{"compound": "NaFeSe2", "space_group": "Fdd2", "method": "r²SCAN+rVV10", "magnetic moment [μB per atom]": 0.0}
{"compound": "magnesium telluride", "space_group": "Pnnm", "method": "r²SCAN+rVV10", "magnetic moment [μB per atom]": 0.0}
{"compound": "As1 B2 Bi1 O6", "space_group": "P1", "method": "DFT-HSE06", "magnetic moment [μB per atom]": 0.0}
{"compound": "delta-aluminium oxyhydroxide", "space_group": "Pmn2_1", "method": "DFT-PBE", "magnetic moment [μB per atom]": 0.0}
{"compound": "Al1 Mn6 O9 Y1", "space_group": "Cm", "method": "r²SCAN+U", "magnetic moment [μB per atom]": 0.0}
{"compound": "Li3 S4 V1", "space_group": "P-43m", "method": "r²SCAN+rVV10", "magnetic moment [μB per atom]": 0.0}
{"compound": "Bi1 Hf1 O6 Sb1", "space_group": "P312", "method": "r²SCANh", "magnetic moment [μB per atom]": 0.0}
{"compound": "Ba1 Cd1 S2", "space_group": "R-3m", "method": "DFT-r2SCAN", "magnetic moment [μB per atom]": 0.0}